Simulation summary

DFT (PBE) predicts that a (001)-oriented film of gold (thickness ≈ 10 Å) has a density of states within about 0.2 eV of the Fermi level of 0.313 states/eV per atom. DFT-LDA predicts that a (100)-oriented surface of Cu3Sn in #59 (4.3 Å thick) has a density of states within about 0.2 eV of the Fermi level of 0.449 states/eV per atom. DFT (PBE) predicts that the (100) surface of RuCoSi2 in P21 (13.8 Å film) has a density of states within about 0.2 eV of the Fermi level of 0.504 states/eV per atom, a spin polarisation near the Fermi level of -8.92 % and a largest spin moment on one atom of 0.655 μB. DFT (PBEsol) gives a (010)-oriented surface of niobium diantimonide in #12 (3.6 Å thick) a density of states within about 0.2 eV of the Fermi level of 0.702 states/eV per atom. DFT (PBE) gives a (100)-oriented surface of Hf4CN2 in #119 (9.0 Å thick) a density of states within about 0.2 eV of the Fermi level of 0.453 states/eV per atom. DFT (PBE) predicts that a (001)-oriented surface of Nb3CN2 in #71 (14.1 Å thick) has a density of states within about 0.2 eV of the Fermi level of 0.464 states/eV per atom. PBE+D3(BJ) gives Ag2CuSb in #31 a density of states within about 0.2 eV of the Fermi level of 0.236 states/eV per atom. RPBE predicts that a (11-20)-oriented surface of Li4Ag2InBi in #160 (11.6 Å thick) has a density of states within about 0.2 eV of the Fermi level of 0.282 states/eV per atom. r2SCAN meta-GGA predicts that a (100)-oriented surface of tetragonal yttrium dicarbide (7.2 Å thick) has a density of states within about 0.2 eV of the Fermi level of 0.302 states/eV per atom. r2SCAN meta-GGA predicts that a (100)-oriented surface of WMoSi4 in #12 (8.1 Å thick) has a density of states within about 0.2 eV of the Fermi level of 0.512 states/eV per atom. vdW-DF-cx predicts that a (100)-oriented surface of tetragonal palladium difluoride (4.8 Å thick) has a density of states within about 0.2 eV of the Fermi level of 0.895 states/eV per atom. r2SCAN meta-GGA gives a (010)-oriented surface of CoNiGeSi in #31 (10.5 Å thick) a density of states within about 0.2 eV of the Fermi level of 0.728 states/eV per atom.